Simulation summary

compound & symmetry & case & method & remark & result \\
\hline
FeAl$_{2}$B$_{2}$ & P4/mbm & neutral Al on the Fe site (AlFe), 40-atom supercell & DFT (r2SCAN) & - & DOS within ~0.4 eV of E$_{F}$ 0.271 states/eV per atom; spin polarisation of the electronic states near the Fermi level -3.98 %; total spin moment m$_{s}$ of the cell 3.963 μ_B; highest spin moment of any atom 0.995 μ_B \\
BaYAu$_{2}$ & P4/mmm & - & DFT (LDA) & - & DOS within ~0.4 eV of E$_{F}$ 0.750 states/eV per atom \\
Y$_{3}$Pd$_{2}$Ga & P4/mmm & Ti-on-Y substitution (TiY) (8-fold site), substituted fraction x = 1/12 & DFT (r2SCAN) & - & DOS within ~0.4 eV of E$_{F}$ 0.618 states/eV per atom \\
ZrNiZn$_{3}$ & P$\bar{1}$ & Al-on-Zn substitution (AlZn) (6-fold site), substituted fraction x = 1/18 & r2SCAN+rVV10 & - & DOS within ~0.4 eV of E$_{F}$ 0.506 states/eV per atom \\
Zr2TaSe5Te & Cm & - & r2SCAN+D3(BJ) & - & DOS within ~0.4 eV of E$_{F}$ 0.367 states/eV per atom; shear modulus (VRH average) 24.09 GPa; Hill-averaged Young's modulus 58.44 GPa; Hill-averaged Poisson ratio 0.213 \\
IrNi$_{2}$ & I4/mmm & Cu-on-Ni substitution (CuNi), substituted fraction x = 1/18 & optB86b-vdW & - & DOS within ~0.4 eV of E$_{F}$ 1.646 states/eV per atom \\
Zr$_{2}$Zn$_{3}$Al$_{3}$ & Pmmm & neutral Zn on the Zr site (ZnZr), 32-atom supercell & DFT (r2SCAN) & - & DOS within ~0.4 eV of E$_{F}$ 0.313 states/eV per atom \\
W$_{2}$MoAl & P4$_{2}$/mmc & In-on-Al substitution (InAl), substituted fraction x = 1/8 & HISS & - & DOS within ~0.4 eV of E$_{F}$ 0.313 states/eV per atom \\
Hf$_{2}$TiNbSi$_{8}$ & C222 & Ta-on-Hf substitution (TaHf), substituted fraction x = 1/8 & hybrid DFT (HSE06) & - & DOS within ~0.4 eV of E$_{F}$ 0.194 states/eV per atom \\
MnGaGe & P4/nmm & Zr-on-Mn substitution (ZrMn), substituted fraction x = 1/8 & DFT (r2SCAN) & - & DOS within ~0.4 eV of E$_{F}$ 0.453 states/eV per atom; spin polarisation of the electronic states near the Fermi level -15.87 %; total spin moment m$_{s}$ of the cell 21.85 μ_B; highest spin moment of any atom 3.409 μ_B \\
V$_{3}$CrMn & C2/c & - & HSE03 & - & DOS within ~0.4 eV of E$_{F}$ 0.592 states/eV per atom \\
Cu$_{2}$CdO$_{4}$ & Fd$\bar{3}$m & - & DFT (r2SCAN) & - & DOS within ~0.4 eV of E$_{F}$ 0.960 states/eV per atom \\
HfRu$_{2}$FeC & P4/mmm & - & hybrid DFT (HSE06) & doubtful: a missing or small moment may come from starting with too little spin, or none & DOS within ~0.4 eV of E$_{F}$ 0.245 states/eV per atom \\
Cu$_{2}$Cr$_{3}$TaS$_{8}$ & R$\bar{3}$m & - & hybrid DFT (HSE06) & not the ground state & DOS within ~0.4 eV of E$_{F}$ 0.020 states/eV per atom; highest spin moment of any atom 2.964 μ_B \\
Mg$_{3}$Pt$_{2}$Au & P4/mmm & neutral Mg on the Au site (MgAu), 54-atom supercell & HSE12s & - & DOS within ~0.4 eV of E$_{F}$ 0.212 states/eV per atom \\
Ta$_{3}$Mn & Pm$\bar{3}$n & Nb-on-Ta substitution (NbTa), substituted fraction x = 1/24 & DFT (r2SCAN) & - & DOS within ~0.4 eV of E$_{F}$ 1.004 states/eV per atom \\
Ti$_{2}$CrIr & Fm$\bar{3}$m & - & DFT-PBEsol & - & DOS within ~0.4 eV of E$_{F}$ 0.892 states/eV per atom; spin polarisation of the electronic states near the Fermi level -33.92 %; highest spin moment of any atom 0.784 μ_B \\
tetragonal Ba2AuTe2F2 & P-4m2 & neutral vacant F site (site 1 of 2), periodic cell with 28 atoms & DFT-PBEsol & - & DOS within ~0.4 eV of E$_{F}$ 0.413 states/eV per atom \\
Cr$_{2}$Co$_{5}$Ir & I4/mmm & - & DFT-PBEsol & doubtful & DOS within ~0.4 eV of E$_{F}$ 1.179 states/eV per atom; spin polarisation of the electronic states near the Fermi level -35.61 %; shear modulus (VRH average) 172.4 GPa; Hill-averaged Young's modulus 412.9 GPa; largest normal-mode wavenumber at the simulation cell's Brillouin-zone center 299.0 cm⁻¹; highest spin moment of any atom 1.453 μ_B \\
HfTaSi$_{2}$C$_{4}$ & P3m1 & - & LDA (VWN) & - & DOS within ~0.4 eV of E$_{F}$ 0.257 states/eV per atom \\
HfMoSi & P31m & - & MS-PBEl & - & DOS within ~0.4 eV of E$_{F}$ 0.845 states/eV per atom \\
HfZr3W4Ag4 & I4mm & - & hybrid DFT (HSE06) & - & DOS within ~0.4 eV of E$_{F}$ 0.399 states/eV per atom \\
Sr$_{2}$Cu$_{3}$Se$_{2}$O$_{2}$ & I4/mmm & neutral interstitial Cu (Cu$_{\mathrm{i}}$), 36-atom supercell & HSE12 & doubtful: a missing or small moment may come from starting with too little spin, or none & DOS within ~0.4 eV of E$_{F}$ 0.048 states/eV per atom \\
NbPd$_{6}$Sn & P4/mmm & - & DFT (r2SCAN) & - & DOS within ~0.4 eV of E$_{F}$ 0.517 states/eV per atom \\
CaYNi$_{4}$Si$_{4}$ & Cmmm & - & AM05 & - & DOS within ~0.4 eV of E$_{F}$ 0.623 states/eV per atom \\
Pd$_{2}$Zn$_{3}$ & R$\bar{3}$m & - & DFT (r2SCAN) & doubtful & DOS within ~0.4 eV of E$_{F}$ 0.208 states/eV per atom \\
CoNi2B & P1 & - & hybrid DFT (HSE06) & - & DOS within ~0.4 eV of E$_{F}$ 0.256 states/eV per atom; spin polarisation of the electronic states near the Fermi level -9.32 %; highest spin moment of any atom 2.140 μ_B \\
Ba3Bi4O12 & Im-3 & neutral O interstitial, 38-atom cell & DFT-PBEsol & - & DOS within ~0.4 eV of E$_{F}$ 0.096 states/eV per atom \\
Zr3Fe3NiGe2 & P31m & - & DFT-PBEsol & doubtful: it relaxed to a cell whose proportions differ from the given one's by over 8% & DOS within ~0.4 eV of E$_{F}$ 0.891 states/eV per atom; spin polarisation of the electronic states near the Fermi level -17.38 %; highest spin moment of any atom 0.420 μ_B \\
Mg$_{7}$Ga$_{4}$ & P$\bar{6}$m2 & Pb-on-Ga substitution (PbGa) (11-fold site), substituted fraction x = 1/12 & hybrid DFT (HSE06) & - & DOS within ~0.4 eV of E$_{F}$ 0.268 states/eV per atom \\
ZnCrNiO4 & Imma & F substituting for O (next to 1 Cr, 2 Ni and 1 Zn), 1 in 16 & DFT (r2SCAN) & - & DOS within ~0.4 eV of E$_{F}$ 0.331 states/eV per atom; spin polarisation of the electronic states near the Fermi level 99.57 %; total spin moment m$_{s}$ of the cell 17 μ_B; highest spin moment of any atom 2.430 μ_B \\
Rh$_{4}$CuAl$_{5}$ & P4/mmm & Co-on-Rh substitution (CoRh) (site 2 of 2), substituted fraction x = 1/16 & DFT-PBEsol & - & DOS within ~0.4 eV of E$_{F}$ 0.276 states/eV per atom \\